Simulation summary

compound & case & functional & remark & isotropic ¹⁷⁷Hf hyperfine coupling a [MHz] & axial ¹⁷⁷Hf hyperfine coupling b (A∥ = a + 2b) [MHz] \\
\hline
monoclinic hafnium oxide & complex of oxygen-site sulfur and hafnium-site tungsten, charge -1, spin 3/2, on the O site with 3 Hf at a mean 2.08 Å, about C1 symmetry, nucleus: Hf with 7 O at 1.99 to 2.28 Å, 3.84 Å from the atom with the most spin & HSE06 & hardly checked against measurements for such a metal; the isotropic part lacks core polarization & 5.18 & -0.36 \\